Crystal, Space group, Method, Site moments (Ti) [μB]
triclinic Br6 K2 Rb1 Ti1, P1, r²SCAN+U+rVV10, 0.89